According to LDA, Al2B2N2AsP (Pmm2) (remark: doubtful: it includes the strain energy of another functional's geometry) has an AlBNAs–AlBNP mixing energy (P-6m2 endmembers as reference) of -4.601 meV per atom.